Calculated properties

Fm$\bar{3}$m MgO(100) with a P$\bar{3}$m1 MgBe$_2$N$_2$(10$\bar{1}$1) overlayer by r2SCAN+rVV10 with HSE06 band edges -> valence-band offset (MgBe$_2$N$_2$ minus MgO) 2.67 eV, conduction-band offset (MgBe$_2$N$_2$ minus MgO) 1.41 eV
P$\bar{3}$m1 MgCl$_2$(0001)/Cmcm CaSO$_4$(100) by r2SCAN+rVV10 -> work of separation per unit area 0.224 J m⁻², shortest film–substrate distance 3.18 Å, interfacial dipole -0.148 eV
P6$_3$/mmc MoS$_2$(0001)/F$\bar{4}$3m InP(111)B by r2SCAN+rVV10 -> work of separation per unit area 0.240 J m⁻², shortest film–substrate distance 3.28 Å, interfacial dipole -0.0948 eV
TaV5C4 [C2/m] by r2SCAN -> bulk modulus 244 GPa
Ru$_2$Si on a Si(111) substrate by r2SCAN -> interfacial energy 0.329 J m⁻²
InGaAs (In content 50%)/InGaAs (In content 31.25%) heterostructure (substrate: InP(001)) by HSE06 with spin–orbit coupling -> valence-band offset (In$_{0.5}$Ga$_{0.5}$As minus In$_{0.3125}$Ga$_{0.6875}$As) -0.0705 eV, computed bandgap of In$_{0.5}$Ga$_{0.5}$As 0.652 eV, computed bandgap of In$_{0.3125}$Ga$_{0.6875}$As 0.589 eV
W(110)/wurtzite-type ZnO(10$\bar{1}$0) interface by r2SCAN+rVV10 with HSE06 band edges -> n-type barrier height -0.166 eV; vs lab value: W on ZnO: Schottky barrier for electrons = 0.49 eV ((0001) face, UV ozone cleaned, air exposed; ideality factor 3.2, I-V)
R$\bar{3}$m AgScO$_2$(0001) with a R$\bar{3}$m CuAlO$_2$(11$\bar{2}$0) overlayer, fit 3 by r2SCAN+rVV10 with HSE06 band edges -> valence-band offset (CuAlO$_2$ minus AgScO$_2$) -1.11 eV, conduction-band offset (CuAlO$_2$ minus AgScO$_2$) -1.13 eV
R-3m CuAlO2(01-12) on P-3m1 Ba3MgNb2O9(10-12) by r2SCAN+rVV10 -> work of separation per unit area 1.25 J m⁻², shortest film–substrate distance 1.88 Å, interfacial dipole 0.759 eV
film of P6$_3$/mmc La(0001) on Pmc2$_1$ AlGaN$_2$(010) [wurtzite (10-10)] by r2SCAN+rVV10 with HSE06 band edges (remark: this method failed a lab check: a barrier's change between two metals on one substrate) -> n-type barrier height 1.75 eV, p-type barrier height 2.64 eV
P6$_3$mc BeO(11$\bar{2}$0) with a P4$_2$/mnm SnO$_2$(100) overlayer by r2SCAN+rVV10 with HSE06 band edges -> valence-band offset (SnO$_2$ minus BeO) -0.214 eV, conduction-band offset (SnO$_2$ minus BeO) -6.96 eV
P4/nmm LaOCl(001)/P6$_3$/mmc WSe$_2$(0001) by r2SCAN+rVV10 -> work of separation per unit area 0.250 J m⁻², shortest film–substrate distance 3.48 Å, interfacial dipole -0.0208 eV
Ca$_2$N/1L-HfSe$_2$ contact by r2SCAN+rVV10 with HSE06 band edges (remark: this method failed a lab check: a barrier's change between two contacts, against spectra) -> n-type barrier height 0.0672 eV, p-type barrier height 1.07 eV
film of P6$_3$/mmc Ti(10$\bar{1}$1) on Pnma CaSnO$_3$(010) by r2SCAN+rVV10 with HSE06 band edges (remark: this method failed a lab check: a barrier's change between two metals on one substrate) -> n-type barrier height 0.260 eV, p-type barrier height 3.95 eV
film of P$\bar{6}$m2 WN(10$\bar{1}$0) on Fm$\bar{3}$m Rb$_2$Te(111), fit 3 by r2SCAN+rVV10 with HSE06 band edges (remark: this method failed a lab check: a barrier's change between two metals on one substrate) -> n-type barrier height 2.30 eV, p-type barrier height 0.218 eV
Fm$\bar{3}$m NaF(100)/Pnma Sr$_3$SiO(010) by r2SCAN+rVV10 -> work of separation per unit area 0.635 J m⁻², shortest film–substrate distance 2.31 Å, interfacial dipole -0.520 eV
Zn0.75Mg0.25Se/In0.3125Ga0.6875P on Ge(110) by HSE06 with spin–orbit coupling -> valence-band offset (Zn$_{0.75}$Mg$_{0.25}$Se minus In$_{0.3125}$Ga$_{0.6875}$P) -0.676 eV, computed bandgap of Zn$_{0.75}$Mg$_{0.25}$Se 2.55 eV, computed bandgap of In$_{0.3125}$Ga$_{0.6875}$P 1.93 eV
P6$_3$/mmc InSe(0001) with a Fm$\bar{3}$m SrF$_2$(111) overlayer by r2SCAN+rVV10 with HSE06 band edges -> valence-band offset (SrF$_2$ minus InSe) -3.86 eV, conduction-band offset (SrF$_2$ minus InSe) 4.09 eV
Fm$\bar{3}$m Cu(111)/Pm$\bar{3}$m YZn(111) by r2SCAN+rVV10 -> work of separation per unit area 2.93 J m⁻², shortest film–substrate distance 2.44 Å, Φ(Cu) − Φ(YZn) 1.15 eV
R-3c Ni3C(01-12) on F-43m BAs(110) by r2SCAN+rVV10 (remark: this method failed a lab check: work of separation) -> work of separation per unit area 2.89 J m⁻²
Fm$\bar{3}$m MgO(100)/P4/nmm LaSF(001) by r2SCAN+rVV10 -> work of separation per unit area 0.373 J m⁻², shortest film–substrate distance 2.93 Å, interfacial dipole -0.0758 eV
P63mc GaN(10-10) on Pnma YScO3(110) by r2SCAN+rVV10 with HSE06 band edges -> valence-band offset (GaN minus YScO$_3$) 1.63 eV, conduction-band offset (GaN minus YScO$_3$) -1.47 eV
Sr$_7$In$_3$O$_2$ (strontium indium oxide) [Cmmm] by r2SCAN+rVV10 -> interfacial adhesion work W$_{adh}$ with Al(111) at the r²SCAN+rVV10 level 1.29 J m⁻², adhesion-to-cohesion ratio for contact with aluminum (111) at the r²SCAN-rVV10 level 0.59
P4/nmm NdOCl(001)/F$\bar{4}$3m CdTe(100) by r2SCAN+rVV10 -> work of separation per unit area 0.211 J m⁻², shortest film–substrate distance 2.93 Å, interfacial dipole -0.243 eV
Fm$\bar{3}$m Mg$_2$Si(110)/F$\bar{4}$3m GaSb(110) by r2SCAN+rVV10 -> work of separation per unit area 1.47 J m⁻², shortest film–substrate distance 2.49 Å, interfacial dipole -0.618 eV
P6$_3$/mmc BN(0001)/R$\bar{3}$m CdCl$_2$(0001), fit 2 by r2SCAN+rVV10 -> work of separation per unit area 0.259 J m⁻², shortest film–substrate distance 3.37 Å, interfacial dipole -0.0233 eV
F$\bar{4}$3m InP(110) with an I4/mmm Pr$_2$O$_2$Te(103) overlayer by r2SCAN+rVV10 with HSE06 band edges (remark: 4f levels left out) -> valence-band offset (Pr$_2$O$_2$Te minus InP) 0.260 eV, conduction-band offset (Pr$_2$O$_2$Te minus InP) 1.12 eV
Pnma SrHfO$_3$(001)/F$\bar{4}$3m GaAs(110) by r2SCAN+rVV10 -> work of separation per unit area 1.29 J m⁻², shortest film–substrate distance 1.93 Å, interfacial dipole -1.46 eV
Fm-3m Al(111) on Fm-3m Cs2ZrCl6(110), fit 2 by r2SCAN+rVV10 with HSE06 band edges (remark: this method failed a lab check: a barrier's change between two metals on one substrate) -> n-type barrier height 0.627 eV, p-type barrier height 4.30 eV
Zr$_{18}$Mo$_8$B$_3$ (zirconium molybdenum boride) [C2/m] by r2SCAN -> shear modulus μ 47 GPa, Young's modulus E 126 GPa
Zn$_2$InSbO$_6$ [R3] by r2SCAN -> computed min. direct gap 1.94 eV
P$\bar{3}$m1 Ge$_2$Sb$_2$Te$_5$(0001) with a Fm$\bar{3}$m SrS(100) overlayer by r2SCAN+rVV10 with HSE06 band edges -> valence-band offset (SrS minus Ge$_2$Sb$_2$Te$_5$) -0.873 eV, conduction-band offset (SrS minus Ge$_2$Sb$_2$Te$_5$) 2.21 eV